First-principles data

Within PBEsol, Na4Y2ScInS8 (space group C2/m, No. 12) is found to have an electron effective mass of 0.28 m_e.
In6AlP5Sb2 (space group R3m, No. 160) was studied in PET-OMAD-S (machine-learned potential), where its formation energy equals -0.1 eV/atom.
Hf2Pt2S3Se5 (space group P3m1) was studied in r2SCAN+D3(BJ), where its volume equals 22 Å³/atom.
Within HSE06+D3, CFN (space group P4/nmm, No. 129) is found to have a calculated band gap of 7.2 eV.